Simulation summary

Within r2SCAN+rVV10, a (100)-oriented surface of PON9 (P21/c) is found to have a surface energy γ of 0.10 J/m².

The (150) surface of Pb5ZrTi4O15 (Cmm2) was studied in r2SCAN+rVV10, where its surface energy γ equals 1.04 J/m².

Within r2SCAN+rVV10, a (100)-oriented surface of NaHoCl4 (P2/c) is found to have a surface energy γ of 0.29 J/m².

A (110)-oriented surface of Si2(CN2)N2 (Aea2) was studied in DFT-r2SCAN (remark: perhaps lowered by a distortion), where its surface energy γ equals 1.47 J/m².